Simulation summary

- CdAs2O6 in P-31m: the study of doping limits (r2SCAN, against HSE06's band edges) n-type doping limit below the conduction-band bottom -0.40 eV, p-type doping limit above the valence-band top 1.40 eV
- Ag2HgSI2 in Cmc21: the study of doping limits (r2SCAN, against HSE06's band edges) n-type doping limit below the conduction-band bottom 0.80 eV
- Li2ZnGeTe4 in I-4: the study of doping limits (r2SCAN, against HSE06's band edges) n-type doping limit below the conduction-band bottom 0.50 eV, p-type doping limit above the valence-band top 0.48 eV, lower doping limit 0.48 eV
- ordered GaSb0.5P0.5 in I-42d: the study of doping limits (r2SCAN, against HSE06's band edges) n-type doping limit below the conduction-band bottom 0.07 eV, p-type doping limit above the valence-band top -0.76 eV, higher doping limit 0.07 eV
- C4H4O3N2 in P212121: the study of doping limits (r2SCAN+rVV10, against HSE06's band edges) n-type doping limit below the conduction-band bottom 0.46 eV
- ordered Cu3Ta0.5Nb0.5Te4 in P-4m2: the study of doping limits (r2SCAN, against HSE06's band edges) n-type doping limit below the conduction-band bottom 0.14 eV, p-type doping limit above the valence-band top -0.31 eV, lower doping limit -0.31 eV
- Sr5Si2N6 in C2/c: the study of doping limits (r2SCAN, against HSE06's band edges) n-type doping limit below the conduction-band bottom -0.50 eV, p-type doping limit above the valence-band top 0.30 eV
- 2H-CuAlO2 in P63/mmc: the study of doping limits (r2SCAN, against HSE06's band edges) n-type doping limit below the conduction-band bottom 1.28 eV, p-type doping limit above the valence-band top -1.51 eV
- Ga2SiTe in I-42d: the study of doping limits (r2SCAN, against HSE06's band edges) n-type doping limit below the conduction-band bottom 0.49 eV, p-type doping limit above the valence-band top 0.07 eV
- Ga2GeTe in I-42d: the study of doping limits (r2SCAN, against HSE06's band edges) n-type doping limit below the conduction-band bottom 0.28 eV, p-type doping limit above the valence-band top -0.15 eV
- CaCuVO4 (calcium copper vanadium oxide) in Cmcm: the study of doping limits (r2SCAN, against HSE06's band edges) n-type doping limit below the conduction-band bottom 1.52 eV
- chalcopyrite MgSiAs2 in I-42d: the study of doping limits (r2SCAN, against HSE06's band edges) n-type doping limit below the conduction-band bottom 0.076 eV, p-type doping limit above the valence-band top 0.04 eV
- Ga3O3N in R-3m: the study of doping limits (r2SCAN, against HSE06's band edges) n-type doping limit below the conduction-band bottom -0.11 eV, p-type doping limit above the valence-band top 2.76 eV
- Cd4BeTe5 (cadmium beryllium telluride) in I-4: the study of doping limits (r2SCAN, against HSE06's band edges) n-type doping limit below the conduction-band bottom 0.088 eV, p-type doping limit above the valence-band top -0.35 eV
- SrY2O4 in Pnma: the study of doping limits (r2SCAN+rVV10, against HSE06's band edges) n-type doping limit below the conduction-band bottom 0.16 eV, p-type doping limit above the valence-band top 0.78 eV
- Al2CS in I-42d: the study of doping limits (r2SCAN+rVV10, against HSE06's band edges) n-type doping limit below the conduction-band bottom -0.78 eV, p-type doping limit above the valence-band top 1.15 eV, higher doping limit 1.15 eV
- TmP5 (thulium phosphide) in P21/m: the study of doping limits (r2SCAN+rVV10, against HSE06's band edges) n-type doping limit below the conduction-band bottom -1.17 eV
- Al2Se3 (aluminum selenide) in Cc: the study of doping limits (r2SCAN, against HSE06's band edges) n-type doping limit below the conduction-band bottom 0.06 eV, p-type doping limit above the valence-band top 0.02 eV, higher doping limit 0.06 eV
- cubic spinel CdIn2O4: the study of doping limits (r2SCAN, against HSE06's band edges) n-type doping limit below the conduction-band bottom -1.41 eV, p-type doping limit above the valence-band top 1.86 eV, lower doping limit -1.41 eV
- wurtz-stannite Ag2HgGeS4 in Pmn21: the study of doping limits (r2SCAN, against HSE06's band edges) n-type doping limit below the conduction-band bottom 0.18 eV, p-type doping limit above the valence-band top 0.29 eV
- LaBiOSe2 in P4/nmm: the study of doping limits (r2SCAN+rVV10, against HSE06's band edges) n-type doping limit below the conduction-band bottom -0.39 eV, p-type doping limit above the valence-band top 0.17 eV
- SrAs2O6 in P-31m: the study of doping limits (r2SCAN, against HSE06's band edges) n-type doping limit below the conduction-band bottom 0.75 eV, p-type doping limit above the valence-band top 1.63 eV
- Zr2N2Se in P63/mmc: the study of doping limits (r2SCAN, against HSE06's band edges) n-type doping limit below the conduction-band bottom -1.422 eV, p-type doping limit above the valence-band top -0.06 eV
- Sr9Pb3O2 (strontium lead oxide) in P-3m1: the study of doping limits (r2SCAN, against HSE06's band edges) n-type doping limit below the conduction-band bottom -0.06 eV, p-type doping limit above the valence-band top -0.44 eV
- Ba4Ga4SnSe12 (barium gallium tin selenide) in P-421c: the study of doping limits (r2SCAN+rVV10, against HSE06's band edges) n-type doping limit below the conduction-band bottom 0.993 eV
- NaSmTe2 in R-3m: the study of doping limits (r2SCAN+rVV10, against HSE06's band edges) n-type doping limit below the conduction-band bottom -0.498 eV, p-type doping limit above the valence-band top 0.09 eV
- Ag2HgSnSeS3 in Cm: the study of doping limits (r2SCAN+rVV10, against HSE06's band edges) n-type doping limit below the conduction-band bottom -0.071 eV, p-type doping limit above the valence-band top 0.28 eV
- ordered CuAlTe1.5S0.5 in C2: the study of doping limits (r2SCAN+rVV10, against HSE06's band edges) n-type doping limit below the conduction-band bottom 1.15 eV, p-type doping limit above the valence-band top -0.15 eV, lower doping limit -0.15 eV
- orthorhombic Sr2Ge: the study of doping limits (r2SCAN, against HSE06's band edges) n-type doping limit below the conduction-band bottom -0.61 eV, p-type doping limit above the valence-band top -0.29 eV
- Pb3Bi(PO4)3 in Cc: the study of doping limits (r2SCAN, against HSE06's band edges) n-type doping limit below the conduction-band bottom 2.49 eV, p-type doping limit above the valence-band top 1.38 eV
- C2H4O2N2 in P21/c: the study of doping limits (r2SCAN+rVV10, against HSE06's band edges) n-type doping limit below the conduction-band bottom 2.91 eV, p-type doping limit above the valence-band top 1.96 eV
- In2O2(TeO3) in P21/c: the study of doping limits (r2SCAN, against HSE06's band edges) n-type doping limit below the conduction-band bottom 0.42 eV, p-type doping limit above the valence-band top 2.04 eV